Computed values

formula	symmetry	case	theory	result
zinc-blende GeSi	#216	Ge-site Cu	r2SCAN meta-GGA	Bader charge of the Cu atom (defect charge -1) -0.43 e
Cu(111) with an adatom	-	added Cu atom (originally bonded to 3 Cu), 1.37 nm² cell	r2SCAN+rVV10	Bader charge of the Cu atom 0.03 e; length of the Cu atom's shortest bond to the surface 2.35 Å